Calculated properties

Compound	Symmetry	Theory	Remark	ΔH_mix relative to LiAg₃ZrSe₄ (P4̄3m) and LiCu₃ZrSe₄ (P4̄3m) [meV/atom]
LiCuAg2ZrSe4	P-42m	SCAN0	doubtful: it includes the strain energy of another functional's geometry	-11.01